When a surface Cu atom (bonded to 9 Cu, and to F of the adsorbate; 0.1 Å above the adsorbate-free surface's top heavy atom; one of 2 alike) beside intact adsorbed AlF3 on Cu(111) (clean surface) (θ = 1.14 nm⁻²) is calculated with r²SCAN+rVV10, the shortest Cu–Cu bond length is 2.51 angstrom, the length of the longest copper–copper bond is 2.56 angstrom and the bond length between surface Cu and adsorbate F is 2.28 angstrom.